DFT results

1. YTh3C4 (space group R-3m), (01-15) surface: r²SCAN work function 2.7 eV
2. hexagonal Ni2In, (11-23) face, spin-unpolarized: GGA-PBEsol work function 4.4 eV
3. ScFePd2 (space group I4/mmm), (213) face: r²SCAN work function 3.6 eV
4. PdTe3 (space group P-3m1), (0001) surface: r²SCAN+rVV10 work function 4.9 eV